V3F14 (P2_1/c) | r2SCAN+rVV10 (remark: the magnetic order is undecided) | magnetization M: 0.06 μB per atom